Compound  Symmetry  Case  Method  Remark  Result
amorphous-phase In2O3  -  O atom (bonded to 4 In; 3.14 Å from the defect) at an O vacancy (charge +2; the missing O was bonded to 4 In; nearest metals In at 2.2 Å, In at 2.4 Å, In at 2.4 Å, In at 2.7 Å and In at 4.0 Å)  r2SCAN  such values missed their lab check; a learned potential made the glass  ¹⁷O QCC (C_Q) 1.67 MHz; quadrupolar asymmetry parameter η_Q 0.27
Ru_3 cluster on the clean W-terminated WC(0001) surface  -  best structure from the search, no reaction with the substrate  r2SCAN+rVV10  this method missed its lab check  average adatom–adatom binding energy per atom of the cluster, isolated-adatom reference (positive = attractive) 0.23 eV; energy required to detach a single atom from the cluster onto the bare surface as an isolated adatom 0.47 eV; excess energy per atom relative to the bulk metal 0.47 eV; per-atom atomisation energy of the adsorbed cluster into gas-phase atoms, leaving the clean slab 6.20 eV
gaseous GeF2I2  -  name: difluorodiiodogermane  ωB97M-V//ωB97X-D3(BJ)  -  ΔE_relax (cation, neutral geometry → cation geometry) -0.38 eV; E(anion, optimized) − E(anion, neutral geometry) -1.27 eV
Ga-Y co-doped wurtzite AlN with 16.7% Ga and 16.7% Y on the cation sites  -  unstressed, disorder represented by a single Al32Ga8Y8N48 quasirandom cell  r2SCAN  the same calculation in HSE06 missed its lab check  calculated VBM–CBM gap (counting any defect levels) 3.36 eV
gas-phase dissociation ZnMe2(NHMe2) → ZnMe2 + HNMe2  -  -  ωB97M-V//ωB97X-D3(BJ)  not checked against measurements  bond dissociation energy D_0 0.38 eV
amorphous In-Ga-Zn oxide (In:Ga:Zn = 1:3:2)  -  Zn atom (neighbours O at 1.92, 1.94, 1.95 and 2.08 Å; nearest metal Zn at 2.80 Å; 2.45 Å from the defect) at interstitial H (charge 0; as H on metal; nearest metals Zn at 1.9 Å, Zn at 2.5 Å, Ga at 2.5 Å, Zn at 2.7 Å and Ga at 3.0 Å)  r2SCAN  a learned potential made the glass; the structure isn't a minimum in HSE06; the isotropic part lacks core polarization; this form is never the stable one in HSE06  zinc-67 isotropic hyperfine constant -10.5 MHz; principal ⁶⁷Zn HFCC (smallest in magnitude) -9.6 MHz; zinc-67 principal hyperfine parameter A of intermediate magnitude -10.8 MHz; principal ⁶⁷Zn HFCC (largest in magnitude) -11.0 MHz
slab model of the tetragonal HfO2 (101) surface (P42/nmc, free-standing, 5 cation layers)  -  orientation given for a 3.6 × 3.6 × 5.2 Å bulk cell, each surface carrying 4 adsorbed HF per 45 Å²  one-shot HSE06 on r2SCAN+rVV10 orbitals and geometries  this method missed its lab check; it may have no barrier to the lower form; sensitive to the arrangement of H; only metastable; the k-mesh can miss a band edge  ionization energy from the bulk VBM at the surface with the higher vacuum level 7.37 eV; bulk-referenced ionization potential on the side with the lower vacuum level 7.31 eV
slab model of the tetragonal ZrO2 (110) surface (P42/nmc, free-standing, 6 cation layers)  -  indexed with a = 3.6 Å, b = 3.6 Å, c = 5.2 Å, 1 × (O → 2 Cl) per 26 Å² surface cell on each side  r2SCAN on r2SCAN+rVV10 geometries  not checked against measurements  relative energy of the parent bulk polymorph, referenced to bulk monoclinic P21/c 79.8 meV per cation
otherwise H-covered 3C-SiC(001)-2×1  -  band of the Si-H stretch of SiH bonded to two C and Si (one mode per cell) at the reacting site before the step C2H2(g) → C2H2* (at the two atoms of one dimer (bare Si and bare Si)), 1.5 nm² cell  PBEsol  -  average length of the stretching bonds 1.498 angstrom
methylated amorphous SiO2 (a model of SiOCH), with 2.8 Si-CH3 and 1.4 OH per nm²  -  tris(dimethylamino)silane adsorbed, 1.45 nm² cell  r2SCAN+rVV10  one patch of a glass that a learned potential made; the slab may have a lower form  shortest nitrogen–hydrogen distance, from the molecule to the surface 1.65 angstrom; net Bader charge of the adsorbed molecule 0.09 e
alpha-moly disilicide  #139  Ni_Mo defect  PBEsol  not checked against measurements  hydrostatic strain-induced shift in formation energy at ΔV/V = -1.5% -49 meV; hydrostatic strain-induced shift in formation energy at ΔV/V = +1.5% 42 meV; ΔE_f at -2% biaxial strain in the (001) plane -115 meV; ΔE_f at +2% biaxial strain in the (001) plane 14 meV; formation energy relative to the unstrained crystal at -1% strain under [100] uniaxial stress -19 meV; formation energy relative to the unstrained crystal at +1% strain under [100] uniaxial stress 5 meV
Sc-doped wurtzite AlN with Sc on 16.7% of cation sites  -  (0001) layer biaxially strained by -1%, one quasi-random Al40Sc8N48 structure, one polar domain  r2SCAN+rVV10  -  electronic (clamped-ion) part of the piezoelectric coefficient e33 -0.55 C/m2; ion-relaxation contribution to e33 2.27 C/m2; clamped-ion elastic constant C33 432 GPa
MgF2(110) surface  -  top Mg atom (originally bonded to 5 F) carrying 2 CO, surface area of 1.58 nm² per cell  r2SCAN+rVV10  a state may be metastable  Bader charge of the Mg atom 1.79 e; total Bader charge of the ligands -0.02 e; Δz(Mg), outward positive 1.26 angstrom; shortest magnesium–surface bond length 1.92 angstrom; number of surface atoms still bonded to the Mg atom 4
aluminium nitride  #186  hexagonal wurtzite, hydrostatic pressure held at 8 GPa, stretched along [0001], other stresses kept at their hydrostatic values, stress and strain zeroed after pressurization  r2SCAN  -  relative change in volume ΔV/V_0 under 1% tensile strain 0.6 %; relative change in volume ΔV/V_0 under 2.5% tensile strain 1.5 %; relative change in volume ΔV/V_0 under 5% tensile strain 3.1 %; relative change in volume ΔV/V_0 under 7.5% tensile strain 4.9 %; relative change in volume ΔV/V_0 under 10% tensile strain 6.8 %; relative change in volume ΔV/V_0 under 12.5% tensile strain 8.8 %
hydrogenated amorphous silicon (a-Si:H) containing 10% hydrogen (H12Si108 supercell)  -  reaction Si-H + H2O → Si-OH + H2 of one molecule with one Si-H bond, at one 1.5 Å bond picked for a low transition state, with the attacked Si bonded to H at 1.50, Si at 2.30, Si at 2.32 and Si at 2.32 Å, and the leaving H to 1 Si  transition-state theory on r2SCAN+rVV10  not checked against measurements; a learned potential made the glass; may be several orders of magnitude too high; no tunnelling or back reaction  log10 of the first-order rate constant in s⁻¹ at 25 °C for a molecule adjacent to the bond -14.7
gas-phase dissociative ionization e⁻ + GaH(OEt) → GaH + OEt⁺ (rearranged) + 2 e⁻  -  -  PBE0-D3(BJ)//ωB97X-D3(BJ)  not checked against measurements  0 K thermochemical threshold energy 8.64 eV
bare Ru(0001) surface  -  surface Ru atom (bonded to H and 9 Ru; level with the adsorbate-free surface's top heavy atom; one of 2 alike) beside reacted BuSH (split into C4H9S (on Ru) and H (on Ru)), adsorbed at an areal density of 0.99/nm²  r2SCAN on r2SCAN+rVV10 geometries  other products may be lower  Bader charge on Ru in the ground state 0.01 e; Q_Bader of Ru (final state, incl. core-hole charge) -0.27 e
ordered Hf0.5Zr0.5O2  #7  Y_Hf defect, total magnetic moment 1 μB for q = 0 and 0 μB for q = -1  DD-r2SCAN  the same atoms are lower as another defect; the host also self-traps holes; such values missed their lab check  vertical photoionization energy for hole emission from charge state 0 2.34 eV
gas-phase dissociative ionization e⁻ + GaMe2(SiMe3) → GaMe2⁺ + SiMe3 + 2 e⁻  -  -  PBE0-D3(BJ)//ωB97X-D3(BJ)  not checked against measurements  0 K thermochemical threshold energy 8.75 eV
Sc–N bond cleavage in Sc(OH)2(H2O)-NHSc(OH)2(H2O) (a cluster model of ScN) by HF together with H3O⁺ in aqueous solution  -  reactants plus 3 explicit H2O, preformed etchant complex conc. 1 M, incoming group attaches to the metal first  r2SCAN-D4/SMD//B3LYP-D4  this method missed its lab check; rough, as its top isn't a saddle; the metal has fewer neighbors than in many solids, so may react far more easily than its film; the metal may hold too few waters; ωB97M-V's barriers on metals are below measured ones; forms with a further bridge, which can be much lower, were left out  Gibbs free energy barrier at 25 °C (largest rise from the reactants or any preceding minimum) 63.0 kJ/mol; log10 of the per-bond transition state theory rate in s⁻¹ at 25 °C with 1 M preformed etchant complex 1.8
electron-impact dissociative attachment of GeH3Br gas forming GeH3 and Br⁻  -  -  B2GP-PLYP-D3(BJ)//ωB97X-D3(BJ)  not checked against measurements  0 K thermochemical threshold energy 0.27 eV
(21-30)-oriented 180° domain wall in BN with the wurtzite structure  -  kinked IDB*, kink spacing 2½ cells, migrating by kink motion, +2% biaxial strain perpendicular to the polar axis  r2SCAN+rVV10  -  avg. B bond length, mid-domain 1.583 angstrom; mean B bond length at the domain wall 1.577 angstrom; B mean bond length (moving domain wall, transition state) 1.573 angstrom
amorphous In-Ga-Zn-O (In:Ga:Zn = 2:1:2)  -  In atom (bonded to 6 O; 3.58 Å from the defect) at an O vacancy (charge 0; the missing O was bonded to 1 In, 1 Ga and 1 Zn; nearest metals Ga at 1.5 Å, Zn at 1.6 Å, In at 2.2 Å, Zn at 3.3 Å and Zn at 3.4 Å)  LAK on r2SCAN geometries  such values missed their lab check, which had only other elements; a learned potential made the glass  ¹¹⁵In NQCC (C_Q) -192 MHz
diamond cubic Si  Fd-3m  Au on Si's site, net spin 2 μB at charge +1 and 1 μB at charge 0  DD-r2SCAN  the spin is unsure; such values missed their lab check  vertical luminescence energy for conduction-band electron capture, initial defect charge +1 0.83 eV; vertical optical ionization energy, electron to the conduction band, initial charge state 0 1.01 eV; vertical emission energy for radiative capture of a hole by the defect in charge state 0 0.14 eV; vertical photoionization energy for hole emission from charge state +1 0.32 eV